Computed values

indium phosphide, complex formed by H in an interstitial position and a Sn substitutional on In, charge 0, atom: Sn with 4 P at 2.61 to 3.11 Å, part of the defect by r2SCAN ΔSCF (remark: such values missed their lab check, which had only other elements; one k-point can split like atoms by about 0.3 eV) -> Sn 3d core-level shift with respect to Sn_In in the +1 charge state -1.25 eV, initial-state contribution to the Sn 3d core-level shift relative to substitutional Sn on the In site in charge state +1 -1.29 eV, final-state contribution to the Sn 3d core-level shift relative to Sn on the In site in charge state +1 0.04 eV
boron nitride in F-43m, No. 216, Cl in an interstitial position, +1 charge state, 1 × 10²⁰ defects per cm³, excluding phonon scattering by free carriers by r2SCAN + T-matrix and Boltzmann transport (remark: this method missed its lab check on dopants that give free carriers; the defect's scattering is probably a little low; may not be converged in the phonon mesh; rough, as a distortion around the defect is nearly unstable) -> lattice thermal conductivity κL at 300 K with the defect modeled as a massless force-constant perturbation 265 W m-1 K-1
amorphous indium gallium zinc oxide with an atomic ratio of In:Ga:Zn = 10:1:1, In atom (bonded to 6 O; 3.97 Å from the defect) at an O vacancy with one H 3.3 Å away (charge -1; as H on metal; the missing O was bonded to 2 Ga and 1 Zn; the metals nearest to the vacant site are Ga at 1.6 Å, In at 2.0 Å, Ga at 2.2 Å, Zn at 3.3 Å and In at 3.7 Å) by LAK on r2SCAN geometries (remark: such values missed their lab check, which had only other elements; a learned potential made the glass; it may ionize in a larger cell; metals trap two of the electrons, and in HSE06 such forms are almost never as stable as charge +1; includes a lasting rearrangement of the glass) -> ¹¹⁵In quadrupolar coupling constant C_Q 57 MHz
one-electron reduction of aqueous [WO2Cl(OH)2(H2O)]⁻, with uptake of one H⁺, to [WOCl(OH)3(H2O)]⁻ by PBE0-D3(BJ)/SMD//B3LYP-D4 with 12 explicit outer waters (remark: the method's mean absolute error on like measurements is 0.19 V) -> standard potential E° vs. SHE -0.44 V
aqueous cleavage of the Al-O bond of Al(OH)2(H2O)-OSi(OH)3 (a cluster model of a silicate of Al) by water (helped by NH3), explicit solvation by 3 extra waters, 1 molar etchant, hydrolytic mechanism by ωB97M-V/C-PCM//B3LYP-D4 (remark: this method missed its lab check; includes the metal's uptake of water; the metal may hold too few waters; forms with a further bridge, which can be much lower, were left out) -> Gibbs energy of the transition state relative to the separated reactants (Al-O breaking and H transfer, 25 °C) 25.0 kJ/mol
the aqueous oxidation of the Ge-Ge bond of Ge(OH)3-GeH3 (a cluster model of germanium) by H2O2 with HCl, 3 further explicit waters, etchant at 1 mol/L, its parts already together, an alternative to the lowest path found, multistep oxidation by r2SCAN-D4/SMD//B3LYP-D4 (remark: this method missed its lab check; ωB97M-V's barriers for Ge and SiGe are far above those from measured etch rates) -> overall free-energy barrier ΔG‡ (25 °C, largest climb from the reactants or any earlier minimum) 65.2 kJ/mol
germanium, complex formed by a substitutional P atom and a substitutional P atom, at the measured lattice, charge 0, D3d symmetry, local vibrational mode: the 2nd highest of 2, shared by the defect's P and P, 2-fold degenerate by r²SCAN (remark: the cell may be too small; may depend on the cell's size and k-points) -> proportion of the vibrational mode's kinetic energy carried by the other atom of the defect's P pair 0.40, proportion of the vibrational mode's kinetic energy carried by one atom of the defect's phosphorus pair 0.34, mode KE fraction on one Ge at 2.35 Å from defect P (max. of 6 values) 0.04, 2nd highest kinetic energy distribution (KED) fraction among the 6 germanium atoms 2.35 Å from the defect's phosphorus 0.04, kinetic energy fraction of the mode localised on the 3rd largest contributor of the 6 Ge neighbours at 2.35 Å from the defect P 0.04, fraction of the mode's kinetic energy on a Ge atom 2.35 Å from the defect's P atom (4th largest fraction among 6 such atoms) 0.04
bismuth diffusion in bulk face-centered cubic iridium by r²SCAN (remark: this method missed its lab check) -> energy penalty for substitutional occupancy by Bi relative to its most stable state there 0.00 eV, E(Bi_Ir + V_Ir pair) − E(most stable Bi state there) 0.76 eV
reaction Zr(MeCp)2(CH3)* → Zr(MeCp)2* + CH3* on Al-terminated D023-ZrAl3(110) by harmonic transition-state theory on RPBE//rev-vdW-DF2 -> 200 °C forward rate constant, log10(k/s⁻¹) 6.6, 300 °C forward rate constant, log10(k/s⁻¹) 7.7, 400 °C forward rate constant, log10(k/s⁻¹) 8.5, log10 of the reverse rate constant in s⁻¹ at 300 °C, per site at unit coverages 5.7
antipolar orthorhombic (Pbca) ZrO2 with Ca on 6.25% of the cation sites and Mo on 6.25% of the cation sites, stress-free, one quasi-random Zr28Ca2Mo2O64 cell by HSE06 on r2SCAN+rVV10 geometries (remark: not checked against measurements) -> energy above the polar orthorhombic phase (Pca2_1) -1.3 meV per formula unit
reaction Co(iPr-dad)2* → Co(CH3CH(CH3)NCHCNCH(CH3)CH3)(iPr-dad)* + H* on Co/Si-terminated CoSi(100) precovered with 14.1 Si per nm², 1.56 nm² cell, iPr-dad: 1,4-diisopropyl-1,4-diazabutadiene by RPBE//rev-vdW-DF2 (remark: the surface itself rearranges) -> ETS − E(gas-phase reactant) 1.23 eV, difference in gas-referenced transition-state energy between the covered and clean surfaces (covered − clean) 0.17 eV
amorphous In-Zn-O with In:Zn = 1:3, Zn atom (bonded to 5 O at 1.96 to 2.13 Å), pristine structure from quench run 7 by LAK on r2SCAN geometries (remark: such values missed their lab check; a learned potential made the glass; the sign means little, as η is near 1) -> zinc-67 quadrupolar coupling C_Q 10.5 MHz
(110)-oriented MgF2 surface, reaction Mg(OH)* + F* + H2O(g) → Mg(OH)2* + HF(g) at a top Mg atom (originally bonded to 5 F), 1.58 nm^2 surface supercell by rev-vdW-DF2//r2SCAN+rVV10 (remark: not checked against measurements) -> ligand uptake energy (negative = exothermic) 0.59 eV
grain boundary diffusion of Sc along the Σ5 (310)[001] symmetric tilt grain boundary in fcc Rh by GGA-PBEsol (remark: the same calculation in r2SCAN missed its lab check; may depend on the cell's width) -> activation energy for diffusion along [001] (including any defect formation energy) 2.25 eV, activation energy for diffusion along [1-30] (including any defect formation energy) 2.53 eV, activation energy difference relative to bulk diffusion, along the easiest direction -1.60 eV, difference between grain-boundary and bulk activation energies plus segregation energy (lowest-barrier direction) -2.48 eV
molybdenum monocarbide in P-6m2, No. 187, Ga diffusion via vacancies, at a Mo lattice site with a paired Mo vacancy, rich limits bounded by the pure elements or by spontaneously forming vacancies, no competing compounds included by RPBE on r2SCAN geometries (remark: the same calculation in r2SCAN missed its lab check; diffusion in real samples may be far faster) -> diffusion activation energy at the equilibrium vacancy concentration under Mo-rich conditions 7.73 eV, diffusion activation energy at the equilibrium vacancy concentration under C-rich conditions 7.36 eV
OH-terminated α-cristobalite SiO2(101) with 4.9 single Si-OH groups per nm², band of the umbrella of CH3 bonded to C (mixed with the wag of CH2 bonded to C and O; 3 modes per cell) at the reacting site after the step O-H* + Hf(OEt)4 → O-Hf(OEt)3* + EtOH, supercell cross-section 1.6 nm² by rev-vdW-DF2 (remark: not checked against measurements; the product may have lower forms) -> infrared intensity I⊥ (per cell, field perpendicular to the surface plane) 1.1 km/mol
perovskite SrZrO3 with 2 Hf for Zr in 8 formula units, one quasi-random cell, stress-free, space group P21/m, pseudocubic axes a ≤ b ≤ c by DFT-LDA (remark: the same calculation in PBEsol on the r2SCAN+rVV10 structure missed its lab check) -> ε∞,aa 4.59, ε^∞_bb 4.63, high-frequency dielectric constant along c 4.63
amorphous In-Ga-Zn oxide (In:Ga:Zn = 3:2:1), Zn atom (bonded to 4 O; 2.53 Å from the defect) at interstitial H (charge +1; as a hydroxyl; nearest metals Ga at 2.3 Å, Zn at 2.5 Å, Ga at 2.7 Å, In at 2.7 Å and Ga at 3.0 Å) by LAK on r2SCAN geometries (remark: such values missed their lab check; a learned potential made the glass) -> zinc-67 quadrupolar coupling C_Q 25.7 MHz
Al6Re in Cmcm, No. 63, off-center Cl on the Al site, Al site, Wyckoff 8e by RPBE + defect scattering theory (remark: not checked against measurements; only the initial slope, as a whole at.% may add far less) -> isotropic average of the dilute-limit defect resistivity per at.% 70.2 μΩ cm per at.%
free-standing (111) slab of nonpolar orthorhombic (Pbcn) ZrO2 with 5 cation layers, planes indexed using lattice constants 5.0, 5.6, 5.2 Å, after adsorption of 1 HF on each face of the 48 Å² cell by one-shot HSE06 on r2SCAN+rVV10 orbitals and geometries (remark: not checked against measurements; the Pbcn crystal isn't quite a minimum; it may have no barrier to the lower form; sensitive to the arrangement of H; only metastable; the k-mesh can miss a band edge) -> surface ionization potential on the side where the vacuum level lies higher 8.13 eV, IP (surface with the lower vacuum level) 7.58 eV, electron affinity of the surface with the higher vacuum level 2.60 eV, electron affinity relative to the lower of the film's two vacuum levels 2.04 eV
gallium nitride, complex formed by a Li substitutional on Ga and an Al substitutional on Ga, charge 0, spin 1, about C1 symmetry, nucleus: Li with 4 N at 1.92 to 2.32 Å, part of the defect, 2.27 Å from the atom with the most spin by PBEsol on HSE06 geometries -> ⁷Li Fermi contact coupling A_iso -4.93 MHz, ⁷Li dipolar hyperfine coupling T (A∥ = a_iso + 2T) -0.70 MHz, ⁷Li quadrupolar coupling constant CQ 0.32 MHz, site spin magnetisation (Voronoi-cell integration) 0.038 electrons
cyclo[CH(SiCl3)CHCHCHCH] adsorbed on Si/Ti-terminated C54-TiSi2(131) (axes a < b < c) by rev-vdW-DF2 (remark: some starts fell apart, so it may be short-lived) -> smallest bond length between Cl of the adsorbate and Ti of the surface 2.64 Å, smallest bond length between C of the adsorbate and Si of the surface 2.13 Å, smallest bond length between C of the adsorbate and Ti of the surface 2.32 Å, r_max(Cl–Si), adsorbate-internal bonds 2.15 Å, d_Si–C of the adsorbed species 1.88 Å, longest C-C bond length in the adsorbate 1.54 Å
reaction Al(N(CH3)2)3* → Al(N(CH3)2)2* + N(CH3)2* on Al/Ni-terminated NiAl(110) precovered with 4.3 N(CH3)2 per nm², cell cross-section 1.64 nm^2 by harmonic transition-state theory on optB88-vdW//rev-vdW-DF2 (remark: the same calculation in rev-vdW-DF2 missed its lab check on clean surfaces' barriers; the barrier may be far too high, as the path may not begin at the reactant's lowest pose; the saddle has no imaginary mode on a rigid slab; the layer rearranges into a higher form than its reference, and a lower one may exist; the search may have missed a lower arrangement of the layer; may be too fast, as any rise to the separated fragments isn't counted) -> 200 °C forward rate constant, log10(k/s⁻¹) -18.0, 300 °C forward rate constant, log10(k/s⁻¹) -13.5, 400 °C forward rate constant, log10(k/s⁻¹) -10.3, log₁₀ of the reaction probability per gas-surface collision at 300 °C, without blocking by the layer -23.1
antiferrodistortive strontium titanate, complex formed by H in an interstitial position and an Al substitutional on Ti, charge 0, C1 but nearly Cs symmetry, local vibrational mode: the 3rd highest of 3, a bend or wag of H across its bond to O by r²SCAN (remark: the perfect host has unstable modes in r2SCAN; may lie within the host's longitudinal optical band) -> harmonic frequency 871 cm⁻¹, harmonic vibrational wavenumber after ¹⁶O → ¹⁸O isotopic substitution of one O atom near the defect 866 cm⁻¹